First-principles data

compound	space group	method	calculated E<sub>g</sub> [eV]
Sr<sub>3</sub>MgCd<sub>3</sub> intermetallic	C2/m	r²SCAN+rVV10	0.0